First-principles data

* MoIrNi (space group P21/m): SOGGA DOS within ~0.2 eV of E_F 0.768 states/eV per atom
* Sc4PdAu2Ga (space group R-3m): LAK DOS within ~0.2 eV of E_F 0.585 states/eV per atom
* CaZnGe (space group P6_3/mmc, hexagonal): optB86b-vdW DOS within ~0.2 eV of E_F 0.164 states/eV per atom
* Cu4AgSn (space group C2/m, monoclinic): DFT (PBEsol) DOS within ~0.2 eV of E_F 0.286 states/eV per atom
* PtNi3Si2 (space group P-6m2, hexagonal), under 4.5 GPa pressure: HSE12 DOS within ~0.2 eV of E_F 0.282 states/eV per atom
* Co2PdGeSi2 (space group P4/mmm, tetragonal): DFT (PBEsol) DOS within ~0.2 eV of E_F 0.675 states/eV per atom, spin polarisation near the Fermi level -38.03 %, maximum site-projected spin moment 0.471 μB
* FePtPd2 (space group P3m1, trigonal): DFT (r2SCAN) DOS within ~0.2 eV of E_F 0.769 states/eV per atom, Fermi-surface average of v_F 4.327 10⁵ m/s, spin polarisation near the Fermi level -26.01 %, maximum site-projected spin moment 3.167 μB
* Cu7Ag2 (space group P-31m, trigonal): WC (remark: doubtful) DOS within ~0.2 eV of E_F 0.259 states/eV per atom
* RuAl2Mo2C5 (space group R3m, rhombohedral): DFT (PBEsol) DOS within ~0.2 eV of E_F 0.639 states/eV per atom
* Mn2Fe3Ga3 (space group Pmmm): DFT (r2SCAN) DOS within ~0.2 eV of E_F 0.557 states/eV per atom, spin polarisation near the Fermi level -20.46 %, maximum site-projected spin moment 3.200 μB
* Rh7Al (space group Fm-3m, cubic), (001) in-plane biaxial strain of -2.25%: TPSS DOS within ~0.2 eV of E_F 0.973 states/eV per atom
* SnZn4Se5 (space group I4/mmm, tetragonal), under 10 GPa pressure: vdW-DF-C09 DOS within ~0.2 eV of E_F 0.181 states/eV per atom
* Ir3Pb4 (space group R-3m, rhombohedral), same cell size and shape as Ir3Sn4: DFT (r2SCAN) DOS within ~0.2 eV of E_F 0.399 states/eV per atom
* V3Fe (space group Pm-3n): BEEF-vdW DOS within ~0.2 eV of E_F 0.851 states/eV per atom
* cubic perovskite SrNbO3 (space group Pm-3m), -1% biaxial strain in the (001) plane: DFT (r2SCAN) DOS within ~0.2 eV of E_F 0.239 states/eV per atom, strain energy per atom 3.400 meV per atom, mean in-plane stress (negative in compression) -4.091 GPa
* V2CoGa (space group Immm): LAK DOS within ~0.2 eV of E_F 0.885 states/eV per atom, Fermi-surface average of v_F 2.598 10⁵ m/s